DFT results

SevenNet-0 (machine-learned potential) run on tantalum(IV) oxide (Fm-3m, #225) finished: energy relative to the rutile phase = 215.9 meV per atom